monoclinic Ga₅AsNSb₃ (Cm) by SevenNet-0 (machine-learned potential) → formation energy -0.1 eV/atom
monoclinic Nb₁₁Mo (C2/m), neutral V_Nb defect (site 4 of 5), 36-atom cell by r2SCAN (remark: doubtful: the result may have an error that comes from the set-up or the analysis) → mean outward shift of the defect site's first shell of neighbours -0.049 Å
rhombohedral ordered InTe₀.₅S₀.₅ (R3m), 2D form, 1 layer by TASK (remark: doubtful) → electron affinity 4.0 eV
tetragonal Fe₂Co₃Pt₅ (P4/mmm), (110) slab, 5.7 Å film by r2SCAN → net magnetic moment 1.5 μB/atom
monoclinic BaSn₂O₃ (C2/c) by HISS → calculated widest gap near the Fermi level 1.934 eV, calculated gap between filled and empty levels 1.934 eV
TaSn2S4Se2 (P1), neutral Sn vacancy (next to 3 S and 3 Se), 36-atom cell by r2SCAN → density of states within about 0.4 eV of the Fermi level 0.125 states/eV per atom
Ca₂PdAu, (010) surface slab, about 9 Å thick (on the ordered crystal's own axes) by PBEsol → lattice constant a 5.735 Å, lattice constant b 7.794 Å, mean distance to the nearest neighbour 2.845 Å, height between the outermost atoms 6.632 Å
PbTi3O7 (P21/m) by PBEsol0 → calculated widest gap near the Fermi level 4.080 eV, calculated gap between filled and empty levels 4.080 eV
IrCo2AgAl4 (R-3m), (11-20) surface, 4.2 Å film by r2SCAN → density of states within about 0.2 eV of the Fermi level 0.738 states/eV per atom
Pt2B (P63/mmc) by HSE06 → density of states within about 0.4 eV of the Fermi level 0.395 states/eV per atom
Cs5CuSb2 (R-3m), (11-20) surface, 9.5 Å film by r²SCAN+rVV10 → electron affinity 1.9 eV
tetragonal NaMgAsO₄ (I-4), Mo_As defect, 1 in 5 by PBEsol → substitution energy -0.5 eV
hexagonal BaRh₃Ge₂ (P6/mmm), As_Ge defect, 1 in 12 by optPBE-vdW → density of states within about 0.4 eV of the Fermi level 0.352 states/eV per atom
orthorhombic Rh₂Si (Pnma), Sn_Si defect, 1 in 8 by AM05 → density of states within about 0.4 eV of the Fermi level 0.689 states/eV per atom
tetragonal Ta₂Se (P4/nmm), Fe_Ta defect (14-fold site), 1 in 16 by r2SCAN → density of states within about 0.4 eV of the Fermi level 0.555 states/eV per atom, spin polarisation near the Fermi level 3.12 %, net spin moment of the cell 3.597 μB, largest spin moment on one atom 2.788 μB
cubic Sc₆Sn₂N (Fm-3m), neutral Scᵢ defect, 36-atom cell by r²SCAN+SOC → density of states within about 0.4 eV of the Fermi level 0.961 states/eV per atom